DFT results

| Formula | Space group | Method | Remark | Result | experiment |
|---|---|---|---|---|---|
| chromium(III) vanadate | P43, tetragonal | r2SCAN+U | - | maximum local moment m_max 2.34 μB; net magnetization 0.58 T; lowest energy among non-FM spin configurations, referenced to FM 8 meV per magnetic atom | CrVO4 (Cmcm): ordered moment 2.1 μB (for Cr, 4.2 K) |
| Fe2OF3 | C2/m, monoclinic | r2SCAN+U | - | maximum local moment m_max 3.90 μB; net magnetization 0.00 T; lowest energy among non-FM spin configurations, referenced to FM -68 meV per magnetic atom | - |
| Rb3MnBr5 | I4/mcm | r2SCAN+U+rVV10 | the magnetic order is undecided | maximum local moment m_max 4.39 μB; net magnetization 0.00 T; lowest energy among non-FM spin configurations, referenced to FM 0.0 meV per magnetic atom | - |
| RbScI3 | P63/mmc | r2SCAN+rVV10 | - | maximum local moment m_max 0.41 μB; net magnetization 0.00 T; lowest energy among non-FM spin configurations, referenced to FM -17 meV per magnetic atom | - |
| intermetallic Hf3Co4Cu2Al3 | P-3m1, trigonal | r2SCAN | - | maximum local moment m_max 1.31 μB; net magnetization 0.27 T; abs((N_↑ − N_↓)/(N_↑ + N_↓)) at EF 48 %; lowest energy among non-FM spin configurations, referenced to FM 6.7 meV per magnetic atom | - |
| Ba2CuOsO6 | I4/mmm | r2SCAN | - | maximum local moment m_max 0.78 μB; net magnetization 0.22 T; abs((N_↑ − N_↓)/(N_↑ + N_↓)) at EF 70 %; lowest energy among non-FM spin configurations, referenced to FM 4 meV per magnetic atom | - |
| CaCu5-type lanthanum pentanickel | - | r2SCAN | - | maximum local moment m_max 0.49 μB; net magnetization 0.25 T; abs((N_↑ − N_↓)/(N_↑ + N_↓)) at EF 56 %; lowest energy among non-FM spin configurations, referenced to FM 24.8 meV per magnetic atom | - |
| magnesium chromium oxide MgCrO2 | C2/m, monoclinic | r2SCAN+U | - | maximum local moment m_max 3.00 μB; net magnetization 0.00 T; lowest energy among non-FM spin configurations, referenced to FM -164.2 meV per magnetic atom | - |
| nickel orthotitanate | Cmmm, orthorhombic | r2SCAN | - | maximum local moment m_max 1.58 μB; net magnetization 0.00 T; lowest energy among non-FM spin configurations, referenced to FM -151 meV per magnetic atom | - |
| potassium manganese osmium hydride K3Mn2OsH9 | R-3m, rhombohedral | r2SCAN+rVV10 | - | maximum local moment m_max 3.63 μB; net magnetization 0.00 T; lowest energy among non-FM spin configurations, referenced to FM -45 meV per magnetic atom | - |
| Ar2KRuF6 | Fm-3m, cubic | r2SCAN | - | maximum local moment m_max 1.62 μB; net magnetization 0.00 T; lowest energy among non-FM spin configurations, referenced to FM 0.0 meV per magnetic atom | - |
| PdPtF6 | P-31c | PBE | - | maximum local moment m_max 1.22 μB; net magnetization 0.00 T; lowest energy among non-FM spin configurations, referenced to FM -47 meV per magnetic atom | PdPtF6 (phase not stated): saturation moment per atom 0.212 μB (4.2 K) |
| Cs3NiO2(O2) | P-1 | r2SCAN+U | the magnetic order is undecided | maximum local moment m_max 0.81 μB; net magnetization 0.06 T; lowest energy among non-FM spin configurations, referenced to FM 0.0 meV per magnetic atom | - |
| Co7Zn | Im-3m | r2SCAN | - | maximum local moment m_max 2.09 μB; net magnetization 1.67 T; abs((N_↑ − N_↓)/(N_↑ + N_↓)) at EF 54 %; lowest energy among non-FM spin configurations, referenced to FM 161 meV per magnetic atom | - |
| iron titanium oxide Fe5Ti9O26 | P-1, triclinic | r2SCAN+U | - | maximum local moment m_max 3.87 μB; net magnetization 0.11 T; lowest energy among non-FM spin configurations, referenced to FM -76 meV per magnetic atom | - |
| yttrium iron germanide Y2FeGe6 | Amm2, orthorhombic | r2SCAN | the magnetic order is undecided | maximum local moment m_max 1.93 μB; net magnetization 0.00 T; abs((N_↑ − N_↓)/(N_↑ + N_↓)) at EF 0.0 %; lowest energy among non-FM spin configurations, referenced to FM -4 meV per magnetic atom | - |
| tantalum(IV) telluride | R3m, rhombohedral | r2SCAN+rVV10 | - | maximum local moment m_max 0.39 μB; net magnetization 0.05 T; abs((N_↑ − N_↓)/(N_↑ + N_↓)) at EF 14 %; lowest energy among non-FM spin configurations, referenced to FM 8 meV per magnetic atom | - |
| Ni4MgSr3Na8F24 | P1, triclinic | r2SCAN | the magnetic order is undecided | maximum local moment m_max 1.71 μB; net magnetization 0.00 T; lowest energy among non-FM spin configurations, referenced to FM 0.0 meV per magnetic atom | - |
| zirconium(I) bromide | R3m, rhombohedral | PBE | - | maximum local moment m_max 0.34 μB; net magnetization 0.05 T; abs((N_↑ − N_↓)/(N_↑ + N_↓)) at EF 11 %; lowest energy among non-FM spin configurations, referenced to FM 2 meV per magnetic atom | - |
| europium copper fluoride EuCuF4 | I4/mcm, tetragonal | r2SCAN | - | maximum local moment m_max 6.37 μB; net magnetization 0.84 T; abs((N_↑ − N_↓)/(N_↑ + N_↓)) at EF 100 %; lowest energy among non-FM spin configurations, referenced to FM -35 meV per magnetic atom | - |
| Ni4NaO4F | I4/mmm, tetragonal | r2SCAN+rVV10 | - | maximum local moment m_max 1.57 μB; net magnetization 0.00 T; lowest energy among non-FM spin configurations, referenced to FM -147 meV per magnetic atom | - |
| barium bismuth cobalt oxide Ba2BiCoO6 | I4/mmm, tetragonal | HSE06 | - | maximum local moment m_max 2.96 μB; net magnetization 0.00 T; lowest energy among non-FM spin configurations, referenced to FM -88 meV per magnetic atom | - |
| copper chromium osmium oxide Cu2CrOsO6 | R3, rhombohedral | r2SCAN | the magnetic order is undecided | maximum local moment m_max 2.26 μB; net magnetization 0.23 T; abs((N_↑ − N_↓)/(N_↑ + N_↓)) at EF 99 %; lowest energy among non-FM spin configurations, referenced to FM -18.7 meV per magnetic atom | - |
| CeB3N4 | P-62c, hexagonal | PBE | - | maximum local moment m_max 0.65 μB; net magnetization 0.00 T; lowest energy among non-FM spin configurations, referenced to FM -15 meV per magnetic atom | - |